Cu2SiSe3 [P21/c, monoclinic] | PBEsol | shortest Si–neighbor distance in the first coordination shell 2.256 Å | maximum first-shell bond length around silicon 2.342 Å